Calculated properties

According to DFT (PBEsol), CsHgGaF6 (space group P312) (+4.5% shear strain between [11-20] and [1-100]) has a mean electron effective mass of 0.73 electron masses.
According to TPSS, HfPtS3Te (space group P3m1) (remark: doubtful: the gap is so narrow that the bands may be inverted) has a mean electron effective mass of 0.62 electron masses.
At the r2SCAN meta-GGA level, Ca2BiTaO6 (space group C2/m) shows a mean electron effective mass of 0.50 electron masses.
At the WC level, BaCdNH (space group P6_3mc) shows a mean electron effective mass of 0.24 electron masses.
At the MS2 level, Cs2AuP (space group Cmcm) shows a mean electron effective mass of 0.43 electron masses.
According to TASK, Ruddlesden-Popper strontium orthostannate (space group I4/mmm) (at 3 GPa) has a mean electron effective mass of 0.43 electron masses.
At the rev-vdW-DF2 level, nitrogen (space group P-1) (at 3 GPa) shows a mean electron effective mass of 1.12 electron masses.
According to MGGAC, HgZnSSe (space group P6_3mc) has a mean electron effective mass of 0.13 electron masses.